CCSD(T)-corrected RPA+rSE//r2SCAN+rVV10 gives the PH$_{3}$ adsorption complex on OH-covered amorphous SiO$_{2}$, with 4.1 OH groups/nm² (coverage 0.69 per nm², intact) (remark: not checked against measurements; one small patch, and a learned potential made the glass; the surface is metastable, as it has a lower form) an adsorption energy (negative if bound) of -0.43 eV.
ωB97M-V//r2SCAN+rVV10 predicts that NH2 adsorbed on bare anatase TiO2(101) (coverage 0.86 per nm², intact) (remark: not checked against measurements) has an adsorption energy (negative if bound) of -1.07 eV.